Simulation summary

Formula & Space group & Theory & Reflectance (450 nm) [%] & Reflectance (550 nm) [%] & Reflectance (633 nm) [%] & Reflectance (650 nm) [%] \\
\hline
ZrCu2Al2 & I4/mmm & r²SCAN & 49 & 53 & 56 & 55 \\